Formula	Symmetry	Functional	Result
SrNiPdP$_{2}$	I-4m2	r²SCAN	nearest neighbours (P–P) 2.34 Å; nearest neighbours (Ni–P) 2.41 Å; nearest neighbours (Pd–P) 2.41 Å; nearest neighbours (Sr–P) 3.15 Å
V$_{4}$W$_{3}$Fe	P4/mmm	r²SCAN	nearest neighbours (V–Fe) 2.59 Å; nearest neighbours (V–W) 2.64 Å
CuAl$_{2}$Se$_{4}$	P-42m	r²SCAN	nearest neighbours (Al–Se) 2.40 Å; nearest neighbours (Cu–Se) 2.42 Å
Nd$_{2}$NI$_{3}$	C2/m	r2SCAN+rVV10	nearest neighbours (Nd–N) 2.33 Å; nearest neighbours (Nd–I) 3.19 Å
Mo$_{2}$Ni$_{3}$Si	P6$_{3}$/mmc	r²SCAN	nearest neighbours (Ni–Ni) 2.32 Å; nearest neighbours (Ni–Si) 2.33 Å; nearest neighbours (Mo–Ni) 2.71 Å
La$_{2}$YGe$_{2}$	P4/mbm	r²SCAN	nearest neighbours (Y–Ge) 3.04 Å; nearest neighbours (La–Ge) 3.08 Å
C$_{15}$H$_{14}$ClN$_{5}$O$_{4}$	C2/c	r2SCAN+rVV10	nearest neighbours (H–N) 1.02 Å; nearest neighbours (C–H) 1.08 Å; nearest neighbours (C–N) 1.33 Å; nearest neighbours (O–Cl) 1.44 Å
RbCaGaF6	Imma	r²SCAN	nearest neighbours (Ga–F) 1.87 Å; nearest neighbours (Ca–F) 2.19 Å; nearest neighbours (Rb–F) 2.89 Å